* Al(CH3CH(CH2)CH3)2Cp adsorbed on Al-terminated Al3Ta(110): r2SCAN+rVV10//rev-vdW-DF2 (remark: the same calculation in rev-vdW-DF2 missed its lab check; some starts fell apart, so it may be short-lived) energy of formation from gaseous Al(CH3CH(CH2)CH3)2Cp -1.14 eV, formation energy relative to Al(s), CH4(g) and H2(g) 11.12 eV
* CoCp2 adsorbed on bare C54-TiSi2(001), coverage 0.64 per nm², intact: rev-vdW-DF2 (remark: partly dissociated, with a bond stretched by over 18%; the thin slab distorts; the surface is metastable, as it has a lower form) shortest Co(adsorbate)-Ti(surface) bond length 2.53 Å
* amorphous In-Ga-Zn oxide (In:Ga:Zn = 3:1:1), In atom (with a share of the trapped electrons; neighbours O at 2.12, 2.16, 2.33 and 2.39 Å; nearest metal Ga at 2.64 Å; 2.3 Å from the defect) at an O vacancy holding one H (charge -1; as H on metal; the missing O was bonded to 2 In and 2 Zn; nearest metals Zn at 2.0 Å, In at 2.3 Å, In at 2.4 Å, Ga at 2.5 Å and Zn at 2.6 Å): r2SCAN ΔSCF (remark: not checked against measurements; a learned potential made the glass; it may ionize in a larger cell; metals trap two of the electrons, and in HSE06 such forms are almost never as stable as charge +1; without the cell's charged background, about 0.2 eV higher per unit of positive charge) core-electron binding energy shift ΔCEBE of In 3d from the In mean in the defect-free film -0.11 eV
* 4H-CSi, complex of P substituting for Si and the N interstitial, 4H polytype, charge +1, spin 1/2, on the quasi-cubic site of Si, about C1 symmetry, nucleus: Si with 4 C at 1.82 to 1.89 Å, 1.82 Å from the atom with the most spin: PBEsol on HSE06 geometries (remark: the isotropic part lacks core polarization) isotropic part of the ²⁹Si hyperfine tensor 23.0 MHz, anisotropic ²⁹Si hyperfine constant b (A∥ = a + 2b) 0.76 MHz